DFT (r2SCAN) gives cubic CuPdScZn (F4̄3m, no. 216) a states at the Fermi level of 0.49 per eV per atom. DFT (r2SCAN) gives monoclinic Au₆Ga₂Mn (C2/c, no. 15) a mean Bader charge (Mn) of 1.06 e, a mean Bader charge (Au) of -0.42 e and a mean Bader charge (Ga) of 0.74 e. r2SCAN shifted to the HSE06 gap with spin–orbit coupling gives trigonal BiBr₆MgTl (P3̄1c, no. 163) a calculated onset above band gap of 0.01 eV, an onset of direct absorption at 10 per μm of 3.04 eV, a direct absorption at 589 nm of 0.00 per μm and an efficiency of an ideal solar cell 0.5 μm thick by direct absorption of 8.8 %. DFT (r2SCAN) predicts that orthorhombic CaMg₇Ni₅ (Imm2, no. 44) has a reflectance (450 nm) of 60 %, a reflectance (550 nm) of 52 %, a reflectance (633 nm) of 61 % and a reflectance (650 nm) of 62 %. DFT (r2SCAN) predicts that tetragonal Al₂AuBaPd (P4/nmm, no. 129) has a permittivity at 633 nm (ε1) of -11 and a permittivity at 633 nm (ε2) of 14. DFT (r2SCAN) predicts that cubic MnPtTi₂ (Fm3̄m, no. 225) has a states at the Fermi level of 0.99 per eV per atom. DFT (r2SCAN) predicts that tetragonal InTi₂W (P4/mmm, no. 123) has a colour CIELAB (L*) of 78, a colour CIELAB (a*) of -3, a colour CIELAB (b*) of 2 and a colour CIELAB (C*) of 3. DFT (r2SCAN) predicts that monoclinic LaPdSr (C2/m, no. 12) has a resistivity times mean free path along worst axis of 46.0 ×10⁻¹⁶ Ω m². DFT (r2SCAN) predicts that monoclinic Pd₃TiZn (C2/m, no. 12) has a mean Bader charge (Ti) of 1.47 e, a mean Bader charge (Pd) of -0.61 e and a mean Bader charge (Zn) of 0.36 e. r2SCAN+rVV10 gives monoclinic Cl₈KPuSr₂ (P2/m, no. 10) a distance to the next valence band of its spin of 0.04 eV and a distance to the valence top of the other spin of 1.87 eV. DFT (r2SCAN) predicts that BaCuHg2F8 (P-1) has an energy above hull of 60 meV/atom, a cohesive energy of 3.42 eV/atom, a density of 6.81 g/cm³ and a formation energy with spin-orbit coupling of -2.256 eV/atom. r2SCAN+rVV10 gives triclinic H₇NaO₁₆S₄ (P1, no. 1) an energy above hull of 0.0 meV/atom, a cohesive energy of 4.03 eV/atom and a density of 2.28 g/cm³. r2SCAN+rVV10 predicts that triclinic C₆H₆BiCl₄N₃ (P1̄, no. 2) has an energy above hull of 212 meV/atom, a cohesive energy of 4.44 eV/atom, a density of 2.69 g/cm³ and a formation energy with spin-orbit coupling of -0.294 eV/atom. DFT (r2SCAN) predicts that tetragonal O₄PbRa₂ (I4/mmm, no. 139) has a field gradient Vzz (Ra) of -10.4 ×10²¹ V/m², a field gradient's asymmetry (Ra) of 0.00, a field gradient Vzz (Pb) of -19.0 ×10²¹ V/m² and a field gradient's asymmetry (Pb) of 0.00. DFT (r2SCAN) gives tetragonal Ca₄In₃Zn (P4/mmm, no. 123) a reflectance (450 nm) of 58 %, a reflectance (550 nm) of 55 %, a reflectance (633 nm) of 61 % and a reflectance (650 nm) of 62 %. hybrid DFT (HSE06) predicts that trigonal CaCu₂F₉Tl₃ (P3̄m1, no. 164) has a calculated band gap of 3.38 eV.